Calculated properties

Calculations on the recoil ejection of SiF from the surface of Si(100)-(2×1), with one H on each dimer atom, then modified (H replaced by F: 3.4 per nm²) (kick along the outward normal to the group SiF as a whole, which has 3 Si-Si bonds to the surface and whose Si lies 1.51 Å below the highest atom, 1.18 nm² cell at 0 K) with r2SCAN (remark: this method missed its lab check on differences between elements' cohesive energies) yield an unrelaxed removal energy of neutral SiF (all atoms fixed) of 6.40 eV. Calculations on the recoil ejection of CuF from the surface of F-modified Cu(111) (1.5 F nm⁻² added to the bare surface) (kick along the outward normal to the group CuF as a whole with ligands that it shared with its neighbours, which has 9 Cu-Cu and 2 F-Cu bonds to the surface and whose Cu lies 1.40 Å below the highest atom, 0.66 nm² cell at 0 K) with r2SCAN+rVV10 on r2SCAN geometries (remark: the same calculation in r2SCAN missed its lab check on differences between elements' cohesive energies) yield an unrelaxed removal energy of neutral CuF (all atoms fixed) of 5.56 eV. Calculations on the recoil ejection of H from the surface of α-cristobalite SiO2(101) with 4.9 single silanols per nm² (kick along the outward normal to the H atom, which has 1 H-O bond to the surface and is outermost, 1.63 nm² cell at 0 K) with HSE06 on r2SCAN geometries (remark: not checked against measurements) yield an energy to remove a neutral H atom to infinity without relaxation of 5.60 eV. With RPBE on r2SCAN geometries, we obtain for the recoil ejection of Cl from the surface of Si0.5Ge0.5(100)-(2×1), with one H on each dimer atom, then modified (H replaced by Cl: 6.5 per nm²) (kick along the outward normal to the Cl atom, which has 1 Cl-Ge bond to the surface and is outermost, 1.22 nm² cell at 0 K) (remark: not checked against measurements) an energy to remove a neutral Cl atom to infinity without relaxation of 3.27 eV. Calculations on the recoil ejection of O from the surface of rearranged form of bare monoclinic HfO2(001) (kick 25° from the outward normal at a random open azimuth to the O atom, which has 2 O-Hf bonds to the surface and is outermost, 1.06 nm² cell at 0 K) with PBEsol on r2SCAN geometries (remark: not checked against measurements) yield an energy to remove a neutral O atom to infinity without relaxation of 10.01 eV.